Simulation summary

crystal	space group	system	functional	remark	result
Cu (copper)	Fm-3m	S atom adsorption on the (111) surface, non-reconstructed (332) vicinal, 11.7 Å terraces separated by close-packed type-B steps with triangular microfacets, S occupying fcc step sites 7.6 Å apart along the step, each binding 2 Cu on the step edge and 1 in the terrace	GGA-PBEsol	not checked against measurements; on a coarse k-mesh; may be a saddle	relative energy (lowest-energy step site set to zero) 0.17 eV
amorphous In-Ga-Zn oxide (In:Ga:Zn = 5:1:3)	-	O atom (bonded to 3 In and 1 Zn; 2.70 Å from the defect) at an O vacancy holding one H (charge +1; as H on metal; the missing O was bonded to 2 In and 2 Zn; nearest metals Zn at 1.7 Å, In at 2.5 Å, In at 2.7 Å, Zn at 2.8 Å and Ga at 3.1 Å)	HSE06 on r2SCAN geometries	such values missed their lab check; a learned potential made the glass; includes a lasting rearrangement of the glass	¹⁷O quadrupole coupling constant (C_Q) 1.77 MHz
beta-Si3N4 (0001) surface, 6.0 NH2/nm² + 6.0 NH/nm²	-	reaction N-ZrCl3* + NH3 → N-ZrCl2(NH2)* + HCl (co-reactant's ligand exchange; following N-H* + ZrCl4 → N-ZrCl3* + HCl; the grafted Zr is bonded to one N and three NH2 of the surface), in-plane supercell area 1.50 nm²	transition-state theory on rev-vdW-DF2//r2SCAN+rVV10	r2SCAN+rVV10 missed its lab check on barriers; the products lie above the transition state; the saddle may be that of another motion	common logarithm of the barrier-crossing frequency per free site, in s⁻¹, from the gas at 1 Torr and 100 °C -7.7; common logarithm of the barrier-crossing frequency per free site, in s⁻¹, from the gas at 1 Torr and 200 °C -5.3; common logarithm of the barrier-crossing frequency per free site, in s⁻¹, from the gas at 1 Torr and 300 °C -3.7; common logarithm of the barrier-crossing frequency per free site, in s⁻¹, from the gas at 1 Torr and 400 °C -2.5; log10 of the rate constant in s⁻¹ from the adsorbed state at 100 °C -3.8; log10 of the rate constant in s⁻¹ from the adsorbed state at 200 °C -0.3
amorphous indium zinc oxide with an atomic In:Zn ratio of 2:1	-	O atom (neighbours Zn at 2.00 Å (which has 4 O), Zn at 2.01 Å (4 O), In at 2.15 Å (6 O), Zn at 2.20 Å (5 O)), non-defective cell, melt-quench realization 2	LAK ΔSCF on r2SCAN geometries	not checked against measurements; a learned potential made the glass	E_B(O 1s) − ⟨E_B(O 1s, defect-free film)⟩ -0.05 eV
underdense amorphous InGaZnO4 of density 5.53 g/cm³	-	O atom (bonded to 1 In and 3 Zn at 1.99 to 2.20 Å), non-defective cell, melt-quench realization 4	r2SCAN with semicore states	such values missed their lab check; a learned potential made the glass	¹⁷O quadrupole coupling constant (C_Q) -1.71 MHz
the gas-phase reaction SiCl3(CH2CH2CH3) + SiH3OH → SiCl2(OSiH3)(CH2CH2CH3) + HCl	-	second reactant: a molecular model of a lone silanol, in its smallest model; surface modeled: silica	ωB97X-D3(BJ)	-	entropy of reaction at 298 K and 1 bar -17.8 J/(mol K); ZPE correction to ΔH_rxn -7.3 kJ mol⁻¹
densified form of amorphous SiO2	-	one CO molecule, at one cell's bottleneck, in a ring of 7 Si and 7 O atoms, centred 1.92 Å from the nearest atom of the undisturbed glass, closest contact O to O 2.35 Å, at the transition state	r2SCAN+rVV10	the glass is a bond-switching model	harmonic vibrational frequency of the guest's highest mode with the glass atoms frozen 2160 1/cm; 2nd highest harmonic vibrational wavenumber of the guest in the rigid glass 360 1/cm; 3rd highest guest harmonic frequency in the frozen-host approximation 310 1/cm; 4th highest harmonic frequency of the guest (host atoms fixed) 290 1/cm; 5th highest harmonic frequency of the guest (host atoms fixed) 200 1/cm
the aqueous cleavage of the Hf-O bond of Hf(OH)2F-OHf(OH)3 (a cluster model of HfO2) by H2O2 (keeping its O-O bond)	-	3 further explicit waters, etchant at 1 mol/L, a path on which the metal first binds the new group	r2SCAN-D4/SMD//B3LYP-D4	this method missed its lab check; includes the metal's uptake of water; the metal may hold too few waters; forms with a further bridge, which can be much lower, were left out	Gibbs energy change from the separated reactants to the fifth transition state (Hf–O bond rupture) at 25 °C -71.8 kJ mol⁻¹; Gibbs free energy change from the separated reactants to the product complex at 25 °C -76.9 kJ mol⁻¹
BaRhIn2	Cmcm	r2SCAN structure, axes a < c < b	PBEsol + Boltzmann transport with a constant mean free path	the same calculation in r2SCAN missed its lab check	295 K ordinary Hall coeff. (low field, B along a, − for electrons, + for holes) -4.44 ×10⁻¹⁰ m³/C; ordinary Hall effect (OHE) coefficient in a weak b-axis magnetic field at 295 K (negative for electrons) 2.30 ×10⁻¹⁰ m³/C; 295 K low-field ordinary Hall coefficient (B along c, electrons negative, holes positive) 2.48 ×10⁻¹⁰ m³/C; ordinary R_H at 295 K (low-field limit, directional average, negative if electron-like) 0.115 ×10⁻¹⁰ m³/C
Si-terminated ZrSi2(021) surface with an adsorbed layer of atomic fluorine (lattice constants c < a < b)	-	slab cell with a surface area of 0.92 nm²	RPBE//rev-vdW-DF2	not checked against measurements; the surface itself rearranges; lies above a mixture of thinner and denser layers in rev-vdW-DF2	ΔE_f per adsorbate at 8.7 nm^-2 vs. F2(g), mean -3.73 eV
amorphous In-Ga-Zn oxide (In:Ga:Zn = 2:1:3)	-	In atom (bonded to 5 O; 3.98 Å from the defect) at an O vacancy (charge +2; the missing O was bonded to 2 In and 2 Zn; nearest metals Zn at 2.5 Å, Zn at 2.5 Å, In at 2.5 Å, In at 3.0 Å and Zn at 3.1 Å)	HSE06 on r2SCAN geometries	such values missed their lab check, which had only other elements; a learned potential made the glass	C_Q(¹¹⁵In) 274 MHz
S substituting for Al at the metastable form of the coincidence interface of NiAl(110) with N-terminated wurtzite AlN(000-1)	-	areal solute density 1/0.93 nm⁻², commensurate 8:11 surface cells, θ = 12.4°, ε(AlN) = 3.7%, -2.7%	r²SCAN	not checked against measurements; an idealized interface, with no sites tried inside the AlN; the clean interface may be only metastable	minimum segregation energy over all sites, relative to a substitutional site in bulk NiAl (negative if bound) -2.07 eV
a free-standing (001) film of 6 cation layers cut from tetragonal (P42/nmc) Hf0.5Zr0.5O2	-	indexed on a 3.6 × 3.6 × 5.2 Å cell, Hf and Zr in alternate planes, bare	r2SCAN+rVV10	not checked against measurements	in-plane surface stress τ in the direction of the 5.06 Å cell vector (positive in tension) 2.04 N/m; surface stress τ transverse to the 5.06 Å unit-cell edge (τ > 0 tensile) 2.13 N/m; magnitude of the shear component of the surface stress along the 5.06 Å axis 5.99 N/m
two-atom system of uncharged Ru and In in free space	-	lowest-lying state found, unrestricted orbitals	scalar-relativistic r2SCAN	-	net number of unpaired electrons at 0.35 Å 3; net number of unpaired electrons at 0.4 Å 3; net number of unpaired electrons at 0.45 Å 5; net number of unpaired electrons at 0.5 Å 5; net number of unpaired electrons at 0.6 Å 1; net number of unpaired electrons at 0.7 Å 1
one Pd atom on free-standing monolayer 1H-MoS2 with one S vacancy in the upper face, at 2% biaxial tension	-	-	RPBE on r2SCAN+rVV10 geometries	not checked against measurements	through-sheet diffusion barrier from above, starting at the landing site 5.13 eV; through-layer migration barrier for an atom landing on the lower face, relative to its landing site 3.38 eV
an O vacancy near the interface of amorphous HfO2 on amorphous In3GaZn2O8	-	0.7 Å into the amorphous In3GaZn2O8 from interface 2, at a site bonded to 1 Hf + 3 In	HSE	one site in one model; one charge is only metastable; the glass itself may hold the carrier; not converged with the cell's size; a lower structure may be missing; this method missed its lab check	Fermi level above the amorphous HfO2 VBM at which charge states +2 and 0 have equal formation energy 2.53 eV; energy from the +2/0 transition level up to the amorphous HfO2 CBM 3.03 eV